DFT results

Compound, Case, Theory, Remark, Result
vacuum-separated Hf₀.₅Zr₀.₅O₂ (011) slab containing 4 cation planes and constructed from the non-centrosymmetric orthorhombic structure (space group Pca2_1), "polar c axis, alternating Hf/Zr planes, 1 × (F⁻ added to the positive face, O → F on the negative face) per 37 Å² surface cell", HSE06 on r2SCAN+rVV10 geometries, this method missed its lab check; the k-mesh can miss a band edge, "ionisation energy (from the bulk band edge, polarization's positive face) 9.37 eV; ionisation energy (from the bulk band edge, polarization's negative face) 7.38 eV"
isolated slab with 8 metal-atom layers built from bulk P42/nmc ZrO₂ in the (100) orientation, "indices referred to a 3.6 × 3.6 × 5.2 Å cell, 1 O adsorbed as peroxide per 37 Å² surface cell on each side", r2SCAN+rVV10, not checked against measurements; it may have no barrier to the lower form; only metastable; the k-mesh can miss a band edge, ionisation energy (mean of both faces) 6.24 eV; electron affinity (mean of both faces) 2.60 eV; calculated band gap (counting any surface states) 3.63 eV